Simulation summary

[DFT-HSE06] α-quartz SiO₂ (space group #154), Ga_{Si}-Hf_{Si} associate (remark: Ga_Si–Hf_Si(-1) is lower with its parts further apart; shallow levels aren't counted): q_min (most negative stable charge) = -1 e
[DFT-HSE06] monoclinic ZrO₂ (space group #14), Ca_{Zr}-Si_{Zr} associate (remark: some electrons of Ca_Zr–Si_Zr(-3) may be the host's own; shallow levels aren't counted): q_min (most negative stable charge) = -3 e
[DFT-HSE06] ferroelectric orthorhombic HfO₂, Si_{Hf}-V_{Hf} associate (remark: Si_Hf–v_Hf(-4) may not be converged; shallow levels aren't counted): q_min (most negative stable charge) = -4 e
[DFT-HSE06] wurtzite GaN, Zn_{Ga}-Fᵢ associate (remark: Zn_Ga–F_i can rearrange into a lower defect; shallow levels aren't counted): q_min (most negative stable charge) = -2 e